DFT results

W4CoIr3 (Pmm2), neutral Co vacancy
functional: r²SCAN
change in net spin moment caused by a single vacancy: 0.89 Bohr magnetons

orthorhombic MgSnS$_{2}$ (Pnma), neutral S vacancy defect ($\mathrm{v_{S}}$)
functional: HSE06+D3
change in net spin moment caused by a single vacancy: 0.00 Bohr magnetons

tetragonal RuNbO$_{4}$ (I4$_{1}$md), neutral O vacancy defect ($\mathrm{v_{O}}$)
functional: r²SCAN
change in net spin moment caused by a single vacancy: 0.01 Bohr magnetons

tetragonal CaInN (P4/nmm), neutral N vacancy defect ($\mathrm{v_{N}}$)
functional: r2SCAN+rVV10
change in net spin moment caused by a single vacancy: 0.00 Bohr magnetons

tetragonal Ba$_{3}$Ni$_{2}$O$_{6}$ (I4/mmm), neutral O vacancy defect ($\mathrm{v_{O}}$)
functional: r²SCAN
change in net spin moment caused by a single vacancy: 3.53 Bohr magnetons

tetragonal SmMnSb$_{2}$ (P4/nmm), neutral Mn vacancy defect ($\mathrm{v_{Mn}}$)
functional: r²SCAN
remark: 4f moments left out
change in net spin moment caused by a single vacancy: 3.93 Bohr magnetons

orthorhombic Ta$_{4}$PtZn$_{2}$ (Cmmm), neutral Zn vacancy defect ($\mathrm{v_{Zn}}$)
functional: r²SCAN
change in net spin moment caused by a single vacancy: 0.00 Bohr magnetons

trigonal FeAlN$_{2}$ (P3m1), neutral Al vacancy defect ($\mathrm{v_{Al}}$)
functional: r²SCAN
change in net spin moment caused by a single vacancy: 1 Bohr magnetons

Nd3MnSi5 (P-62m), neutral Mn vacancy
functional: r²SCAN
remark: 4f moments left out
change in net spin moment caused by a single vacancy: -3.66 Bohr magnetons

hexagonal TmHfN$_{2}$ (P6$_{3}$/mmc), neutral N vacancy defect ($\mathrm{v_{N}}$)
functional: r²SCAN
remark: 4f moments left out
change in net spin moment caused by a single vacancy: -2.8 Bohr magnetons

LiHg2GaTe4 (I-4), neutral Hg vacancy
functional: r2SCAN+rVV10
change in net spin moment caused by a single vacancy: 0.00 Bohr magnetons

tetragonal zircon BiVO$_{4}$ (I4$_{1}$/amd), neutral vanadium vacancy defect ($\mathrm{Va_{V}}$)
functional: r2SCANh
change in net spin moment caused by a single vacancy: 1 Bohr magnetons